First-principles data

- Rh(cyclo[C(CH2)CHCHCHCH]) adsorbed on Rh(211): rev-vdW-DF2 shortest Rh_ads–Rh_surf distance 2.55 angstrom, d(C_ads–Rh_surf), shortest 2.14 angstrom, Rh-C bond length of the adsorbed species 2.04 angstrom, length of the longest C-C bond within the adsorbed species 1.49 angstrom
- Al/Rh-terminated RhAl(110) with adsorbed RhHF<sub>5</sub>: rev-vdW-DF2 (remark: the surface itself rearranges; some starts fell apart, so it may be short-lived) shortest Rh_ads–Rh_surf distance 2.80 angstrom, d(Rh_ads–Al_surf), shortest 2.86 angstrom, d(F_ads–Al_surf), shortest 1.79 angstrom, d(F_ads–Rh_surf), shortest 2.31 angstrom, d(H_ads–Rh_surf), shortest 1.69 angstrom, max. Rh-F bond length (adsorbate) 2.22 angstrom